amorphous SiO2 with 4.1 OH per nm², band of the Si-O stretch of OH bonded to Mo and Si (mixed with the motion of the slab's own bonds; one mode per cell) at the reacting site before the step O-H* + O-MoCl4* → (O)2MoCl3* + HCl (earlier: MoCl5 binds at O-H and loses Cl as HCl), 1.5 nm² cell; r²SCAN+rVV10 (remark: one small patch, and a learned potential made the glass); mean length of the stretching bonds: 1.666 Å; Cartesian force constant between the bond's two atoms (along the bond): 19.4 eV/Å²
clean Si(001)-2×1, band of the Si-H stretch of SiH bonded to C and two Cl (one mode per cell) at the reacting site after the step SiH2Cl2(g) → SiHCl2* + H* (at the two atoms of one dimer (bare Si and bare C)), 2.4 nm² cell; r²SCAN+rVV10 (remark: the product may have lower forms); mean length of the stretching bonds: 1.480 Å; Cartesian force constant between the bond's two atoms (along the bond): 16.8 eV/Å²
β-Si3N4(0001) with 6.0 NH2 and 6.0 NH per nm², band of the C-H stretch of CH3 bonded to N (the 3rd highest in wavenumber of 3 such; 3 modes per cell) at the reacting site after the step N-H* + SiMe2(NMe2)2 → N-SiMe(NMe2)2* + CH4, 1.5 nm² cell; rev-vdW-DF2 (remark: the product may have lower forms); mean length of the stretching bonds: 1.114 Å
hydroxylated β-Ga2O3(010) slab carrying 5.8 bridging and 5.8 terminal OH groups per square nanometer, band of the O-H stretch of hydrogen-bonded OH bonded to two Ga (the highest in wavenumber of 4 such; 2 modes per cell), 1.4 nm² cell; PBEsol; mean length of the stretching bonds: 1.000 Å
hydroxylated α-Al2O3(0001) (5.1 terminal OH/nm², 5.1 bridging OH/nm²), band of the antisymmetric Al-O stretch of OH bonded to three Al (mixed with the skeletal bend at OH bonded to three Al; bend of OH bonded to Al; 7 modes per cell), 1.4 nm² cell; rev-vdW-DF2; mean length of the stretching bonds: 1.859 Å
hydroxylated m-HfO2(-111) with 2.3 terminal and 2.3 bridging OH groups per nm², band of the Hf-O stretch of OH bonded to Hf (mixed with the torsion of OH bonded to Hf; one mode per cell) at the reacting site before the step OH* + CF3COOH → O2CCF3* + H2O, 1.3 nm² cell; r²SCAN+rVV10; mean length of the stretching bonds: 2.037 Å; Cartesian force constant between the bond's two atoms (along the bond): 12.6 eV/Å²; share of the named motion in the band: 68 %